formula & space group & method & binding energy of the lowest direct exciton [eV] & energy of the lowest bright exciton [eV] & onset of strong absorption (10 per μm) [eV] & reflectance at 589 nm [%] & refractive index at 589 nm & refractive index at 193 nm \\
\hline
MgHF & No. 31 & G0W0+BSE & 1.039 & 6.919 & 6.682 & 5.702 & 1.627 & 2.597 \\